First-principles data

bare Cu(111), reaction SiMe3(NMe2) → SiMe3* + NMe2* (SiMe3(NMe2) = (dimethylamino)trimethylsilane), 0.88 nm² cell, gas at 10 Pa | transition-state theory on r2SCAN+rVV10 (remark: this method missed its lab check on sticking probabilities; with estimated vibrations) | log10 A (s⁻¹), reaction from the adsorbed state, 250 °C: 13.2 | log10[k(250 °C)/s⁻¹] for the adsorbed precursor state reacting: -3.5
amorphous ternary oxide containing indium and zinc in a mole ratio of 1 to 5, O atom (bonded to 4 Zn at 1.92 to 2.10 Å), pristine, quenched model 2 | LAK on r2SCAN geometries (remark: such values missed their lab check; a learned potential made the glass) | ¹⁷O NMR quadrupolar coupling parameter C_Q: 0.94 MHz
germanium (Ge), Vac_Ge–Bi_Ge, total magnetic moment 1 μB for q = -2 and 0 μB for q = -3 | DFT-r2SCAN (remark: depends on the cell's size; one charge would lose its carrier to a band) | mass-weighted structural difference ΔQ = (Σ m_i ΔR_i²)^½ between charge states -2 and -3: 1.22 amu^½ Å | maximum displacement of any atom between the q = -2 and q = -3 geometries: 0.05 Å
Pbca-Hf0.5Zr0.5O2 (antipolar orthorhombic polymorph), in-plane lattice fixed to the polar phase's (001) plane at +3% biaxial strain, most stable orientation of this phase, one Hf16Zr16O64 special quasirandom structure | HSE06 on r2SCAN+rVV10 geometries (remark: not checked against measurements) | relative energy (polar Pca2_1 film = 0): -11.1 meV per formula unit
β-Si3N4(0001) surface terminated with 6.0 NH2 and 6.0 NH per nm², band of the N-H stretch of hydrogen-bonded NH bonded to two Si (the lower in wavenumber of 2 such; one mode per cell) at the reacting site after the step N-H* + SiMe3Cl → N-SiMe2Cl* + CH4, cell area 1.5 nm² | DFT-PBEsol (remark: such values missed their lab check in r2SCAN+rVV10; the product may have lower forms) | harmonic vibrational frequency: 2939 1/cm
cobalt (Co) (space group No. 194), brittle cleavage along a (0001) sheet of Zn solutes occupying Co lattice sites, 4.78 Zn atoms/nm² (1 per 4 primitive surface cells), charge-neutral supercell, cleaved between atomic layers 1.98 Å apart | RPBE on rescaled PBEsol geometries (remark: not checked against measurements) | ideal work of separation to form two relaxed surfaces: 3.23 J m-2
hydroxyl-covered (0001) face of alpha-Al2O3 with 15.3 bridged OH groups/nm², band of the O-H stretch of OH bonded to two Al (the lower in wavenumber of 2 such; one mode per cell) at the reacting site before the step O-H* + O-HfCl3* → (O)2HfCl2* + HCl (earlier: HfCl4 binds at O-H and loses Cl as HCl), cell area 1.4 nm² | r2SCAN+rVV10 | avg. bond length (stretching bonds): 0.962 Å | Cartesian interatomic force constant along the bond: 48.7 eV/Å²
θ-tantalum nitride, Zn_Ta defect | DFT-PBEsol (remark: not checked against measurements) | trace of the relaxation volume tensor: -0.4 Å³ | m_loc (solute): 0.0 Bohr magnetons | defect-induced change in total magnetic moment: 0.0 Bohr magnetons | biaxial strain coefficient of the formation energy, (001) plane, tensile strain positive: -47 meV/% | dE_f/dε (uniaxial stress ∥ [100], tensile ε > 0): -16 meV/%
clean CaO(100), reaction Ca* + TiCl4(g) → [1 Ti in Ca's place, with 2 Cl adsorbed]* + CaCl2(g) at a top Ca atom (originally bonded to 5 O), 1.37 nm² surface cell | rev-vdW-DF2//r2SCAN+rVV10 (remark: not checked against measurements) | reaction energy of the conversion: -1.81 eV
D023 zirconium trialuminide | rev-vdW-DF2 | top of the phonon spectrum, neglecting LO/TO splitting: 362 1/cm | zero-point energy: 0.043 eV atom⁻¹ | molar vibrational entropy at 298 K (per mole of formula units): 99.9 J/(mol K)
SiMe2(NMe2)2 adsorbed on amorphous SiO2 with 4.1 Si-CH3 per nm², coverage 0.69 per nm², intact | r2SCAN+rVV10 (remark: one small patch, and a learned potential made the glass) | E_def(surface): 0.01 eV | E_def(adsorbate): 0.04 eV | adsorbate-surface interaction energy relative to the deformed fragments: -0.68 eV | E_c^nl contribution to E_ads: -0.48 eV
the reaction CH3C* → CH3* + C* on Al-terminated RuAl(100) | r2SCAN+rVV10//rev-vdW-DF2 (remark: not checked against measurements) | energy change of the surface reaction, each species adsorbed on its own: 0.00 eV
MoSi2 (space group I4/mmm), free-standing 0.44 nm diameter [001] nanowire, 9 atoms per repeat, as Mo3Si6 | RPBE on rescaled r2SCAN geometries (remark: partly reconstructed from the ideal cut) | highest atom-resolved magnetic moment: 0.40 Bohr magnetons | minimum local magnetic moment (negative if antiparallel to the largest): -0.01 Bohr magnetons | sum of local magnetic moments per 9-atom cell: 0.73 Bohr magnetons
Nb(110) with 3.3 Cl per nm² on its terrace, etch step *NbO + *Cl → NbOCl(g) (the Nb is an adatom, and takes Cl from the terrace), 1.23 nm² cell | RPBE//r2SCAN+rVV10 (remark: not checked against measurements; its electronic state is in doubt; the open-shell product is less sure) | max_(i<j) (E_j − E_i) along the reaction path, including desorption: 3.94 eV
Si(001)-(2×1):Cl with a single Ge atom directly beneath the reaction site, reaction H(g) + Cl* → HCl(g) (abstraction by a radical) at a surface Si atom, 2.36 nm² surface cell | RPBE//r2SCAN+rVV10 (remark: r2SCAN+rVV10 missed its lab check on barriers) | E_a (relative to the adsorbed state): 0.21 eV | apparent activation energy (TS relative to the separated reactants): 0.26 eV | reverse activation energy from the adsorbed products: 0.91 eV | ΔE‡_overall, largest rise from any state to a subsequent one, desorption step included: 0.26 eV
t-HfO2:Y (P42/nmc) with 12.5% Y on the cation sublattice and 3.12% charge-compensating V_O on the O sublattice, in-plane lattice fixed to the polar phase's (111) plane at 0% biaxial strain, most stable orientation of this phase, one Hf28Y4O62 special quasirandom structure | r2SCAN+rVV10 (remark: this method missed its lab check; the tetragonal cell is distorted, and is tetragonal only on average) | mean static relative permittivity at constant strain: 30.9 | out-of-plane static dielectric constant (constant strain, fourfold axis ~55° from the surface normal): 26.4 | minimum principal value of the static relative permittivity tensor at fixed strain: 26.2 | intermediate principal static κ at fixed strain: 28.9 | largest principal static ε_r at constant strain: 37.5
clean (0001) surface of ruthenium, reaction Ru(C6H6)(chd) → C12H13Ru* + H* (by C-H scission; Ru(C6H6)(chd) = (benzene)(1,3-cyclohexadiene)ruthenium) at a full inhibitor layer of aniline (bound by aniline → C6H6N* + ½ H2; 1.9 per nm²), 1.57 nm² supercell | r2SCAN+rVV10 (remark: a spectator ligand has slipped on or left its metal; an unconfirmed saddle) | reacting C···H separation at the transition state: 1.30 Å | reacting H···Ru separation at the transition state: 1.77 Å | reacting C···Ru separation at the transition state: 2.20 Å
amorphous InGaZnO4 quenched at 270 K/ps, O atom (bonded to 2 In and 2 Zn; 3.86 Å from the defect) at an O vacancy (charge +2; the missing O was bonded to 1 In, 1 Ga and 2 Zn; nearest metals In at 2.2 Å, Ga at 2.4 Å, Zn at 2.4 Å, Zn at 2.5 Å and In at 3.6 Å) | HSE06 on r2SCAN geometries (remark: such values missed their lab check; a learned potential made the glass; the sign means little, as η is near 1) | ¹⁷O NMR quadrupolar coupling parameter C_Q: -3.90 MHz
gaseous Ga(OiPr)2, name: diisopropoxogallium | binary-encounter-Bethe (BEB) theory on Hartree-Fock orbitals with an ωB97M-V threshold (remark: not checked against measurements) | k_ion (Maxwellian electrons, k_BT = 2 eV): 4.1e-16 m³/s | k_ion (Maxwellian electrons, k_BT = 3 eV): 3.2e-15 m³/s | k_ion (Maxwellian electrons, k_BT = 5 eV): 2.3e-14 m³/s | k_ion (Maxwellian electrons, k_BT = 10 eV): 1.3e-13 m³/s
Mn substituting for Cu at the (112)[1-10] symmetric tilt grain boundary in θ-CuAl2, 1.21 solute atoms per nm² | DFT-r2SCAN (remark: not checked against measurements; may include another fault beside the boundary; a lower structure may exist) | segregation energy relative to the equivalent site in bulk CuAl2 (negative if bound), most stable site: -0.36 eV
polar orthorhombic ZrO2 whose cation sites are 3.12% Al and 3.12% Sc, with 1.56% of the O sites vacant to compensate, relaxed lattice parameters and positions (zero stress), one Zr30AlScO63 SQS, no configurational averaging | r2SCAN+rVV10 | mean static relative permittivity at constant strain: 26.2 | static dielectric tensor component ε_11 at fixed strain, with 1 along the long axis a: 21.9 | static dielectric constant along b at fixed strain: 26.4 | static dielectric tensor component ε_33 at fixed strain, with 3 along the polar axis c: 30.3
wz-AlN with a cation-site Yb concentration of 16.7%, stress-free, Al40Yb8N48 SQS supercell, one configuration, monodomain | r2SCAN+rVV10 (remark: this method missed its lab check) | piezoelectric strain constant d33: 9.9 pm/V | piezoelectric strain constant d31: -4.1 pm/V | piezoelectric strain constant d15: -3.3 pm/V | d33,f (clamped film, along c): 6.43 pm/V
gas-phase dissociation MoMe(CO)⁻ → MoMe⁻ + CO | ωB97M-V//ωB97X-D3(BJ) (remark: not checked against measurements; a ground state's spin is unsure) | ΔE_diss(0 K): 1.14 eV
a 5-layer stack of MoS2 in AbA BcB CaC AbA BcB stacking, sites lettered from the bottom, anions in capitals | r2SCAN+rVV10 | in-plane lattice constant held at the single-layer value: 3.171 Å | electrostatic potential step Δφ across the slab (vacuum above minus below): -223.6 mV | out-of-plane dipole moment per unit area P_2D (positive upward): -1.980 pC/m